Simulation summary

La4SiPBr2 in P2/m, monoclinic was studied in r2SCAN+rVV10, where its interband ε2 (3 eV) equals 7.6 and its interband ε2 (5 eV) equals 5.1.
YCuGa in Pnma was studied in r2SCAN, where its interband ε2 (3 eV) equals 8.3 and its interband ε2 (5 eV) equals 8.6.
Ba2Ni2Ga in R-3m, rhombohedral was studied in r2SCAN+rVV10, where its interband ε2 (3 eV) equals 8.1 and its interband ε2 (5 eV) equals 4.1.
Within r2SCAN, Ba2CaAlSn2 in Ibam, orthorhombic is found to have an interband ε2 (0.5 eV) of 33, an interband ε2 (0.75 eV) of 8.3, an interband ε2 (1 eV) of 9.7, an interband ε2 (1.25 eV) of 13, an interband ε2 (1.5 eV) of 10 and an interband ε2 (2 eV) of 18.
CaPd3V4O12 in R-3 was studied in r2SCAN+U, where its interband ε2 (3 eV) equals 4.7 and its interband ε2 (5 eV) equals 8.2.
FrPdPo in C2/m, monoclinic was studied in r2SCAN+rVV10, where its interband ε2 (3 eV) equals 3.7 and its interband ε2 (5 eV) equals 4.7.
Within r2SCAN, LaZrNbN3 in P21/m is found to have an interband ε2 (0.5 eV) of 32, an interband ε2 (0.75 eV) of 18, an interband ε2 (1 eV) of 15, an interband ε2 (1.25 eV) of 11, an interband ε2 (1.5 eV) of 13 and an interband ε2 (2 eV) of 9.1.
Within r2SCAN, Ag5F6 in C2/m, monoclinic is found to have an interband ε2 (0.5 eV) of 11, an interband ε2 (0.75 eV) of 2.0, an interband ε2 (1 eV) of 1.0, an interband ε2 (1.25 eV) of 0.94, an interband ε2 (1.5 eV) of 0.68 and an interband ε2 (2 eV) of 0.37.